Zr6BiSb [Pm-3], As substituting for Bi, 1 in 4 by DFT-HSE06 → substitutional energy -0.9 eV
δ-chromium metal, Mo at a substitutional site (14-fold site), 1 of 32 replaced by DFT-HSE06 → substitutional energy 0.5 eV
CoPd₃Si₄ [Pm], Ni on the Co site, 1 of 4 replaced by r2SCAN+rVV10 → substitutional energy 0.0 eV
Sr₅Tl₃ [Fmmm], Sn on the Tl site (10-fold site), 1 of 12 replaced by DFT-r2SCAN → substitutional energy -0.9 eV